DFT results

The reaction Ge-S + H2O → Ge-OH + H-S of one molecule with one Ge-S bond in a-GeS2 (in the product structure for one 2.15 Å bond of the attacked GeS3 unit, selected for low transition-state energy, the leaving S bridging 2 Ge at an angle of 105°) was studied in r2SCAN+rVV10 (remark: a learned potential made the glass; the attacked bond doesn't fully break), where its distance of the departing sulfur atom from the attacked germanium atom equals 2.36 Å, its distance between the attacked Ge and the O of the molecule equals 1.76 Å, its internuclear distance r from the transferred H to the O of the attacking molecule equals 2.64 Å and its d(S_leaving–H_transferred) equals 1.36 Å.